Calculated properties

r²SCAN+SOC gives the (100) surface plane of C1 Hf2 N2 Nb1 (I4mm) (9.5 Å thick) (remark: doubtful: it includes the strain energy of another functional's geometry) a surface energy γ of 3.0 J/m^2. PBEsol gives the (11-20) surface of MgZr3Rh4 (R-3m) (11.4 Å film) an E_vac − E_F of 4.1 eV. PBEsol gives neutral platinum on the cobalt site in Co4 Fe3 Pt1 (I4/mmm) (32 atoms per supercell, pure elements as reference) a ΔE_f of 0.1 eV. HSE12 gives the (010) surface plane of In2 Mo1 O8 Sn1 (Cmmm) (10.4 Å thick) a calculated smallest direct gap of 2.729 eV. r²SCAN gives a neutral S vacancy in Sc8CN3S3 (R-3m) (30-atom cell) an average outward relaxation of the first-neighbor shell around the defect of -0.028 Å and a largest displacement magnitude among host-lattice atoms of 0.045 Å. vdW-DF-cx gives sulfur-site tellurium in Al1 Cl1 S1 (C2/m) (1 of 12 replaced) a calculated widest gap in the density of states around E_F of 3.381 eV and a calculated energy of the lowest unoccupied state relative to the highest occupied state of 3.381 eV. HSE06 gives a slab cut parallel to the (112̄0) plane of Ce1 Cu2 Li1 P2 (t ≈ 8 Å, outermost Ce atoms replaced with La) an ionization energy of 3.5 eV. r²SCAN gives phosphorus-site silicon (next to 5 Nb and 1 Ta) in As3 Nb4 P3 Ta2 (Cm) (1 of 9 replaced) a lattice parameter a of 12.08 Å, a lattice parameter b of 3.413 Å, a lattice parameter c of 10.16 Å, a mean distance between the dopant and its 6 nearest neighbours of 2.590 Å and a volumetric strain based on volume per atom of 0.323 %. BEEF-vdW predicts that arsenic-site tin (site 2 of 6) in Al1 As6 In6 Sb1 (Cm) (1 of 18 replaced) has a substitution energy of 1.3 eV. SevenNet-l3i5 (machine-learned potential) predicts that a neutral vanadium vacancy defect in B6 Sc1 V2 (P6/mmm) (27 atoms per supercell, pure elements as reference) has a ΔE_f of 3.3 eV. r²SCAN predicts that neutral magnesium on the ruthenium site in Mg3 Ru2 Y4 (P2/m) (36 atoms per supercell, pure elements as reference) has a ΔE_f of 1.1 eV. r²SCAN gives the (100) surface plane of Ag2 In1 Sr2 (C2/c) (10.3 Å thick) a mean nearest-neighbor separation of 2.982 Å, a slab thickness between the outermost nuclei of 8.380 Å and a minimum interatomic distance of 2.821 Å. r²SCAN predicts that Fe4Co3 (I4/mmm) has a volume per atom of 11 Å³/atom. rVV10 gives PtVMoSe6 (Cm) a volume per atom of 21 Å³/atom. r²SCAN+D4 predicts that Al (P4₁32) has a DOS near E_F (about ±0.4 eV) of 0.363 states/eV per atom. MACE-MPA-0 (machine-learned potential) gives Cu1 Ni1 O2 (C2/m) a volume per atom of 10 Å³/atom. r²SCAN gives a neutral Ga vacancy (site 1 of 5) in Ca2Ga7Ge (P-4m2) (30-atom cell, from the pure elements) (remark: doubtful) a ΔE_f of 0.5 eV. r²SCAN predicts that silicon-site arsenic (6-fold site) in Pt2 Si3 (P6₃/mmc) (1 of 24 replaced) has a DOS near E_F (about ±0.4 eV) of 0.282 states/eV per atom. PBEsol predicts that Hf6CN5 (Cmmm) has a formation energy from the elements of -1.8 eV per atom. vdW-DF-cx predicts that the (112̄0) surface plane of Fe1 I1 O6 Rb1 (P312) (10.1 Å thick) has an electron affinity χ of 5.8 eV. PBEsol predicts that the (100) surface plane of H1 K1 Se3 (P1̄) (12.6 Å thick) has an ionization energy of 4.7 eV. r²SCAN-L gives a neutral potassium interstitial in I5 K1 Rb4 (Immm) (30 atoms per supercell, pure elements as reference) (remark: doubtful: it includes the strain energy of another functional's geometry) a ΔE_f of 1.8 eV. LDA predicts that the (110) surface plane of Ir1 Ru1 Sc2 (Fm3̄m) (6.7 Å thick) has an E_vac − E_F of 4.6 eV. PET-OMAD-S+D3(BJ) (machine-learned potential) gives the (100) surface plane of Au1 Br6 Cs2 Cu1 (I4/mmm) (7.5 Å thick) a surface energy γ of 0.3 J/m^2.